At the DFT (PBE) level, a neutral Ti-on-Zr antisite (4-fold site) in HfZr2TiO8 in Pm (24-atom cell) shows a mean outward shift of the defect site's first shell of neighbours of -0.157 Å and a largest shift of a host atom of 0.196 Å.
At the DFT (PBEsol) level, a neutral vacancy on the La sublattice (V_La) in LaPb3 in P4/mmm ((001)-oriented, in-plane biaxial strain of +1%, supercell size 32 atoms) shows a mean outward shift of the defect site's first shell of neighbours of -0.110 Å and a largest shift of a host atom of 0.114 Å.
At the DFT (PBE) level, a neutral vacancy on the N sublattice (V_N) in CoLiN2Sr2 in P42/mnm (24-atom supercell) shows a mean outward shift of the defect site's first shell of neighbours of 0.073 Å and a largest shift of a host atom of 0.171 Å.
According to DFT (PBEsol), a neutral vacancy on the Cr sublattice (V_Cr) in C2CrTi in R-3m (28-atom supercell) has a mean outward shift of the defect site's first shell of neighbours of 0.016 Å and a largest shift of a host atom of 0.064 Å.